Formula	Space group	Method	Calculated direct gap Eg^dir [eV]
orthorhombic BiHgO2Cl	Pnma, #62	hybrid DFT (HSE06)	2.55